surface reaction Ru(cyclo[CCHCHCHCHCH])(chd)(ads) → Ru(chd)(ads) + cyclo[CCHCHCHCHCH](ads) on Ru(10-11), chd: 1,3-cyclohexadiene | harmonic transition-state theory on optB88-vdW//rev-vdW-DF2 (remark: the same calculation in rev-vdW-DF2 missed its lab check on barriers) | log10 of the forward rate constant in s⁻¹ (200 °C): 6.5 | log10 of the forward rate constant in s⁻¹ (300 °C): 7.7 | log10 of the forward rate constant in s⁻¹ (400 °C): 8.6 | log10 of the backward rate constant in s⁻¹ (300 °C, per site at unit coverages): 6.0
dissociation of adsorbed CH3OH into adsorbed CH3O and H on Mo(111) | harmonic transition-state theory on RPBE//rev-vdW-DF2 | log10 of the forward rate constant in s⁻¹ (200 °C): 9.2 | log10 of the forward rate constant in s⁻¹ (300 °C): 9.9 | log10 of the forward rate constant in s⁻¹ (400 °C): 10.4 | log10 of the backward rate constant in s⁻¹ (300 °C, per site at unit coverages): 1.0 | log10 of the reaction probability per collision from the gas (300 °C): -3.0
reaction Ta(HN(CH3)2)(N(CH3)2)N* → Ta(N(CH3)2)N* + HN(CH3)2* on N-terminated ε-TaN(10-11) | harmonic transition-state theory on RPBE//rev-vdW-DF2 | log10 of the forward rate constant in s⁻¹ (200 °C): 6.7 | log10 of the forward rate constant in s⁻¹ (300 °C): 8.1 | log10 of the forward rate constant in s⁻¹ (400 °C): 9.0 | log10 of the backward rate constant in s⁻¹ (300 °C, per site at unit coverages): 2.2
the reaction Ti(CH3)Cl3* + AlCl2* → Ti(CH3)Cl2* + AlCl3* on Al-terminated γ-TiAl(110) | harmonic transition-state theory on rev-vdW-DF2 (remark: this method missed its lab check on barriers) | log10 of the forward rate constant in s⁻¹ (200 °C, per site at unit coverages): 8.5 | log10 of the forward rate constant in s⁻¹ (300 °C, per site at unit coverages): 9.2 | log10 of the forward rate constant in s⁻¹ (400 °C, per site at unit coverages): 9.7 | log10 of the backward rate constant in s⁻¹ (300 °C, per site at unit coverages): 11.6
I atom transfer from adsorbed MoO2I to the Si-terminated (112) surface of tetragonal MoSi2, leaving MoO2* | harmonic transition-state theory on optB88-vdW//rev-vdW-DF2 (remark: the same calculation in rev-vdW-DF2 missed its lab check on barriers; the surface itself rearranges) | log10 of the forward rate constant in s⁻¹ (200 °C): 11.5 | log10 of the forward rate constant in s⁻¹ (300 °C): 11.6 | log10 of the forward rate constant in s⁻¹ (400 °C): 11.7 | log10 of the backward rate constant in s⁻¹ (300 °C, per site at unit coverages): 10.7
reaction Ru(chd)(CO)3* → Ru(CO)3* + chd* on Ru/Si-terminated CsCl-type RuSi(110), chd: 1,3-cyclohexadiene | harmonic transition-state theory on optB88-vdW//rev-vdW-DF2 (remark: the same calculation in rev-vdW-DF2 missed its lab check on barriers; the path may rise further; only an estimate, as no saddle converged) | log10 of the forward rate constant in s⁻¹ (200 °C): 8.8 | log10 of the forward rate constant in s⁻¹ (300 °C): 9.4 | log10 of the forward rate constant in s⁻¹ (400 °C): 9.8 | log10 of the backward rate constant in s⁻¹ (300 °C, per site at unit coverages): -5.5 | log10 of the reaction probability per collision from the gas (300 °C): -2.0
the reaction SiCl4* → SiCl3* + Cl* on Si-terminated Mo3Si(110) | harmonic transition-state theory on optB88-vdW//rev-vdW-DF2 (remark: the same calculation in rev-vdW-DF2 missed its lab check on barriers; DFT didn't follow the whole path) | log10 of the forward rate constant in s⁻¹ (200 °C): 8.7 | log10 of the forward rate constant in s⁻¹ (300 °C): 9.3 | log10 of the forward rate constant in s⁻¹ (400 °C): 9.7 | log10 of the backward rate constant in s⁻¹ (300 °C, per site at unit coverages): -0.5 | log10 of the reaction probability per collision from the gas (300 °C): -2.1
B–C bond cleavage (BC* → B* + C*) on the (111) face of Ir | harmonic transition-state theory on RPBE//rev-vdW-DF2 | log10 of the forward rate constant in s⁻¹ (200 °C): 2.6 | log10 of the forward rate constant in s⁻¹ (300 °C): 4.4 | log10 of the forward rate constant in s⁻¹ (400 °C): 5.7 | log10 of the backward rate constant in s⁻¹ (300 °C, per site at unit coverages): 2.1
reaction Al(iPr-amd)(CH3)* → Al(CH3)* + iPr-amd* on Al-terminated θ-CuAl2(001), iPr-amd: N,N'-diisopropylacetamidinate | harmonic transition-state theory on optB88-vdW//rev-vdW-DF2 (remark: the same calculation in rev-vdW-DF2 missed its lab check on barriers; the saddle has no imaginary mode on a rigid slab) | log10 of the forward rate constant in s⁻¹ (200 °C): 3.2 | log10 of the forward rate constant in s⁻¹ (300 °C): 4.9 | log10 of the forward rate constant in s⁻¹ (400 °C): 6.1 | log10 of the backward rate constant in s⁻¹ (300 °C, per site at unit coverages): 3.2
the reaction RhCl(CO)2* + B* → Rh(CO)2* + BCl* on Rh(211) | harmonic transition-state theory on optB88-vdW//rev-vdW-DF2 (remark: the same calculation in rev-vdW-DF2 missed its lab check on barriers; a lower path, on which other bonds change too, may exist; the barrier may be too low, as DFT didn't follow the whole path) | log10 of the forward rate constant in s⁻¹ (200 °C, per site at unit coverages): 0.8 | log10 of the forward rate constant in s⁻¹ (300 °C, per site at unit coverages): 2.9 | log10 of the forward rate constant in s⁻¹ (400 °C, per site at unit coverages): 4.4 | log10 of the backward rate constant in s⁻¹ (300 °C, per site at unit coverages): 3.2
dissociation of adsorbed CH3C(O)NC into adsorbed CH2C(O)NC and H on Ni(111) | harmonic transition-state theory on RPBE//rev-vdW-DF2 | log10 of the forward rate constant in s⁻¹ (200 °C): -6.3 | log10 of the forward rate constant in s⁻¹ (300 °C): -3.1 | log10 of the forward rate constant in s⁻¹ (400 °C): -0.8 | log10 of the backward rate constant in s⁻¹ (300 °C, per site at unit coverages): 7.9
decomposition of SiH2Cl2* to SiH2Cl* + Cl* over silicon-terminated NbSi2(10-12) with preadsorbed iodine (5.2 atoms/nm²), slab area 1.53 × 10⁻¹⁴ cm² per cell | harmonic transition-state theory on rev-vdW-DF2 (remark: this method missed its lab check on clean surfaces' barriers; the surface itself rearranges) | log10 of the forward rate constant in s⁻¹ (200 °C): -0.2 | log10 of the forward rate constant in s⁻¹ (300 °C): 1.8 | log10 of the forward rate constant in s⁻¹ (400 °C): 3.3 | log10 of the backward rate constant in s⁻¹ (300 °C, per site at unit coverages): -2.8 | log10 of the reaction probability per collision from the gas (300 °C, if the layer doesn't block it): -9.8
*CH3CH(CH3)NCH → *CH3CH(CH2)NCH + *H on the Al/Co-terminated CoAl(110) facet | harmonic transition-state theory on optB88-vdW//rev-vdW-DF2 (remark: the same calculation in rev-vdW-DF2 missed its lab check on barriers) | log10 of the forward rate constant in s⁻¹ (200 °C): 3.1 | log10 of the forward rate constant in s⁻¹ (300 °C): 4.7 | log10 of the forward rate constant in s⁻¹ (400 °C): 5.9 | log10 of the backward rate constant in s⁻¹ (300 °C, per site at unit coverages): 4.0
*SiBr → *Br + *Si on TiSi2(111) (C54 phase, Si-terminated) | harmonic transition-state theory on r²SCAN+rVV10//rev-vdW-DF2 (remark: the same calculation in rev-vdW-DF2 missed its lab check on barriers) | log10 of the forward rate constant in s⁻¹ (200 °C): 9.0 | log10 of the forward rate constant in s⁻¹ (300 °C): 9.7 | log10 of the forward rate constant in s⁻¹ (400 °C): 10.1
surface decomposition of Co(CO)* to Co* + CO* over Co(0001) | harmonic transition-state theory on rev-vdW-DF2 (remark: this method missed its lab check on barriers) | log10 of the forward rate constant in s⁻¹ (200 °C): 11.8 | log10 of the forward rate constant in s⁻¹ (300 °C): 12.0 | log10 of the forward rate constant in s⁻¹ (400 °C): 12.1 | log10 of the backward rate constant in s⁻¹ (300 °C, per site at unit coverages): 10.9
*CH3Br → *CH3 + *Br on the N/Ti-terminated TiN(100) facet | harmonic transition-state theory on r²SCAN+rVV10//rev-vdW-DF2 (remark: the same calculation in rev-vdW-DF2 missed its lab check on barriers) | log10 of the forward rate constant in s⁻¹ (200 °C): 12.6 | log10 of the forward rate constant in s⁻¹ (300 °C): 12.8 | log10 of the forward rate constant in s⁻¹ (400 °C): 12.9 | log10 of the backward rate constant in s⁻¹ (300 °C, per site at unit coverages): -4.2 | log10 of the reaction probability per collision from the gas (300 °C): 0.0